First-principles data

## Fe3Ni4Ga [I4/mmm]
r2SCAN results
μ_0M (r2SCAN): 1.43 T
self-consistent r2SCAN anisotropy field: -1.49 T
theoretical limit of the maximum energy product (self-consistent r2SCAN): 0 kJ/m³
dimensionless magnetic hardness calculated self-consistently with r²SCAN: 0.00

## (311) LiCo5S8 surface [F-43m]
r2SCAN results
γ_surf: 0.86 J m-2

## UNbC2 [R-3m]
the RPA on the volume (on r²SCAN's orbitals) results
RPA equilibrium volume: 12.44 Å³ per atom

## Ni7As [Fm-3m]
PBEsol+DMFT at 600 K with a fixed double counting, paramagnetic results
paramagnetic DMFT band gap: 0.0 eV
DMFT quasiparticle mass enhancement m*/mb: 1.85
DMFT Sommerfeld coefficient Cel/T per formula unit: 83.0 mJ/(mol K²)
largest DMFT instantaneous local moment m_inst along the spin quantisation axis: 1.03 μB
largest persistent on-site moment along one axis in the paramagnetic DMFT solution: 0.26 μB